DFT (r2SCAN) gives substitutional N on the O site neighboring the F interstitial in IGZO (InGaZnO4) [P2/m] (chemically ordered cations, lowest-energy relaxed structure in each charge state) (remark: the pair may not be bound; not checked against measurements) a relaxation volume in charge state -2 with the Fermi level at the valence band maximum of 7.3 Å^3, a charge-state -2 relaxation volume, Fermi level pinned to the conduction band edge of 0.9 Å^3, a dE_f/dε_∥ ((001) biaxial strain, tension positive, charge state -2, EF = E_VBM) of -225 meV/% and a formation energy change per unit tensile strain under [100] uniaxial stress, q = -2, EF at the valence band maximum of -41 meV/%.
hybrid DFT (HSE06) predicts that interstitial As in zinc-blende GaAs [F-43m] (in its lowest form at each charge) has a relaxation volume in charge state -1 with the Fermi level at the valence band maximum of 27.6 Å^3, a charge-state -1 relaxation volume, Fermi level pinned to the conduction band edge of 8.8 Å^3, a minimum dE_f/dε over defect orientations for biaxial tensile strain in the (001) plane, q = -1, EF at the VBM of -216 meV/%, a max. slope of formation energy vs. (001) biaxial tensile strain across orientational variants of the defect, q = -1, EF = VBM of -61 meV/%, a minimum ∂E_form/∂ε over orientations, uniaxial tension along [110] with lateral relaxation, charge state -1, Fermi level at Ev of -106 meV/% and a formation energy change per unit tensile strain under [110] uniaxial stress, highest value over orientations, q = -1, EF at the valence band maximum of -30 meV/%.
DFT (r2SCAN) gives the N interstitial in zirconium monosilicide (ZrSi) [Cmcm] (remark: another form has nearly the same energy) a relaxation volume V_rel calculated with a supercell of 192 lattice sites of 8.2 Å^3, a distance from the point-defect atom to the closest zirconium atom of 2.11 angstrom and a QTAIM charge of the N defect atom of -1.66 e.
DFT (r2SCAN) predicts that O migration by the interstitial mechanism in Ni2Al3 [P-3m1] (at the highest saddle for diffusion within the (001) plane, O next to 2 Al and 1 Ni) (remark: rough, from a coarse k-mesh) has a relaxation volume ΔV_rel of 8.1 Å^3.
DD-r2SCAN gives interstitial H next to interstitial N in monoclinic HfO2 [P21/c] (in its lowest form at each charge) (remark: the pair may not be bound; not checked against measurements) a relaxation volume in charge state +3 with the Fermi level at the valence band maximum of 6.0 Å^3 and a charge-state +3 relaxation volume, Fermi level pinned to the conduction band edge of 9.8 Å^3.
DFT (r2SCAN) predicts that antisite Os on the Al sublattice in OsAl [Pm-3m] has a relaxation volume V_rel calculated with a supercell of 108 lattice sites of 3.3 Å^3, a Bader net charge of the osmium atom in the antisite defect of 0.03 e and an Os antisite magnetic moment of 1.19 Bohr magnetons.
hybrid DFT (HSE06) gives the C interstitial in beta-silicon nitride (most stable geometry for each charge state) (remark: not checked against measurements) a relaxation volume in charge state -1 with the Fermi level at the valence band maximum of 4.7 Å^3 and a charge-state -1 relaxation volume, Fermi level pinned to the conduction band edge of 2.5 Å^3.
hybrid DFT (HSE06) predicts that the As vacancy neighboring the B vacancy in cubic boron arsenide (most stable geometry for each charge state) (remark: not checked against measurements) has a relaxation volume in charge state +1 with the Fermi level at the valence band maximum of 1.5 Å^3, a charge-state +1 relaxation volume, Fermi level pinned to the conduction band edge of 0.4 Å^3, a dE_f/dε_∥ ((001) biaxial strain, tension positive, charge state +1, EF = E_VBM) of -20 meV/%, a minimum ∂E_form/∂ε over orientations, uniaxial tension along [110] with lateral relaxation, charge state +1, Fermi level at Ev of -24 meV/% and a formation energy change per unit tensile strain under [110] uniaxial stress, highest value over orientations, q = +1, EF at the valence band maximum of 4 meV/%.
hybrid DFT (HSE06) gives the Ga vacancy neighboring the H interstitial in CuAu-type In0.5Ga0.5As (ordered alloy, ground-state structure in each charge state) (remark: not checked against measurements) a relaxation volume in charge state -1 with the Fermi level at the valence band maximum of -3.5 Å^3, a charge-state -1 relaxation volume, Fermi level pinned to the conduction band edge of -20.1 Å^3, a dE_f/dε_∥ ((001) biaxial strain, tension positive, charge state -1, EF = E_VBM) of 2 meV/%, a lower limit over orientations of the formation energy vs. tensile strain slope, [100] uniaxial stress in the tetragonal setting, charge -1, Fermi energy at the valence band edge of -5 meV/% and a strain coefficient of the formation energy (tension positive) for uniaxial loading along [100] of the tetragonal cell with free lateral relaxation, most positive over orientations, charge -1, Fermi level at EV of 7 meV/%.
hybrid DFT (HSE06) gives substitutional Hg on the Mg site in magnesium oxide (MgO) [Fm-3m] (most stable geometry for each charge state) (remark: not checked against measurements) a V_rel (q = 0) of 12.1 Å^3, a dE_f/dε for biaxial strain in the (001) plane, tension positive, q = 0 of -172 meV/% and a dE_f/dε (uniaxial stress ∥ [110], tensile ε > 0, q = 0) of -82 meV/%.
hybrid DFT (HSE06) gives substitutional Rh in cubic diamond (carbon) (most stable geometry for each charge state) a relaxation volume in charge state +1 with the Fermi level at the valence band maximum of 11.4 Å^3, a charge-state +1 relaxation volume, Fermi level pinned to the conduction band edge of 12.3 Å^3, a dE_f/dε_∥ ((001) biaxial strain, tension positive, charge state +1, EF = E_VBM) of -589 meV/% and a formation energy change per unit tensile strain under [110] uniaxial stress, q = +1, EF at the valence band maximum of -292 meV/%.
DFT (r2SCAN) predicts that substitutional B on the Si site in nickel disilicide (NiSi2) [Fm-3m] (remark: not checked against measurements) has a relaxation volume ΔV_rel of -8.3 Å^3, a formation energy sensitivity to equibiaxial tensile strain in the (001) plane, ∂E_form/∂ε of 51 meV/% and a dE_f/dε (uniaxial stress ∥ [100], tensile ε > 0) of 15 meV/%.
DFT (r2SCAN) predicts that Mn on Al's site in Al [Fm-3m] has a relaxation volume V_rel calculated with a supercell of 216 lattice sites of -4.4 Å^3, a distance from the point-defect atom to the closest aluminum atom of 2.78 angstrom and a μ_Mn of the defect atom (local, > 0 if aligned with the cell moment) of 3.23 Bohr magnetons.
DFT (r2SCAN) gives H migration by the interstitial mechanism in MoP [P-6m2] (at the highest saddle for diffusion in three dimensions, H next to 1 P and 2 Mo) (remark: rough, from a coarse k-mesh) a relaxation volume ΔV_rel of 4.2 Å^3.
DFT (PBEsol) gives the Li interstitial in low quartz (silica) (in the most stable geometry along its diffusion pathway) (remark: not checked against measurements) a relaxation volume in charge state +1 with the Fermi level at the valence band maximum of 4.9 Å^3 and a charge-state +1 relaxation volume, Fermi level pinned to the conduction band edge of 17.4 Å^3.
DFT (r2SCAN) predicts that the O interstitial neighboring the O interstitial in c-silicon (most stable geometry for each charge state) has a V_rel (q = 0) of 19.8 Å^3, a dE_f/dε for biaxial strain in the (001) plane, tension positive, q = 0 of -152 meV/%, a minimum ∂E_form/∂ε over orientations, uniaxial tension along [110] with lateral relaxation, charge state 0 of -150 meV/% and a strain sensitivity of the defect formation energy under [110] uniaxial tensile stress, signed maximum over orientations (q = 0) of 9 meV/%.